compound; system; theory; remark; result
reaction RuO(dmpd)* → RuO* + dmpd* on Ru(10-11); dmpd: 2,4-dimethylpentadienyl; harmonic transition-state theory on rev-vdW-DF2; this method missed its lab check on barriers; "log10 k_fwd (s⁻¹) at 200 °C 8.6; log10 k_fwd (s⁻¹) at 300 °C 9.3; log10 k_fwd (s⁻¹) at 400 °C 9.9; log10 of the reverse rate constant in s⁻¹ at 300 °C, per site at unit coverages 6.2"
decomposition of adsorbed Al(CH3)2F to adsorbed Al(CH3)F and adsorbed CH3 on Al/Ni-terminated NiAl(110); -; harmonic transition-state theory on RPBE//rev-vdW-DF2; -; "log10 k_fwd (s⁻¹) at 200 °C 8.8; log10 k_fwd (s⁻¹) at 300 °C 9.5; log10 k_fwd (s⁻¹) at 400 °C 9.9; log10 of the reverse rate constant in s⁻¹ at 300 °C, per site at unit coverages 11.6; log10 of the reaction probability per gas-surface collision at 300 °C -4.3"
reaction Mo((CH3)3CN)2(N(CH3)2)2* → Mo(CH3C(CH2)(CH3)N)((CH3)3CN)(N(CH3)2)2* + H* on Mo(110) precovered with 1.7 N(CH3)2 per nm²; 1.75 nm² cell; harmonic transition-state theory on rev-vdW-DF2; "this method missed its lab check on clean surfaces' barriers; may be too fast, as any rise to the separated fragments isn't counted"; "log10 k_fwd (s⁻¹) at 200 °C 9.0; log10 k_fwd (s⁻¹) at 300 °C 9.7; log10 k_fwd (s⁻¹) at 400 °C 10.2; log10(s_r) at 300 °C, with s_r the reactive sticking coefficient without blocking by the layer 0.0"
breakdown of CC(CF3)O already adsorbed on iridium (111) into CF3CO* and adsorbed C; -; harmonic transition-state theory on r2SCAN+rVV10//rev-vdW-DF2; the same calculation in rev-vdW-DF2 missed its lab check on barriers; "log10 k_fwd (s⁻¹) at 200 °C 6.6; log10 k_fwd (s⁻¹) at 300 °C 7.8; log10 k_fwd (s⁻¹) at 400 °C 8.6; log10 of the reverse rate constant in s⁻¹ at 300 °C, per site at unit coverages 5.5"